Pt2GeSi (space group Pmc21) was studied in PBE, where its volume equals 16.2 Å³/atom.